## NdNiAg4In (Pnma, #62)
GGA-PBE results
a: 8.988 Å
lattice constant b: 5.563 Å
c: 11.20 Å